{"formula": "amorphous Ge35Sb16Te49", "xc": "r²SCAN with HSE06's shift", "remark": "a learned potential made the glass", "refractive index n at λ = 1550 nm": 5.212}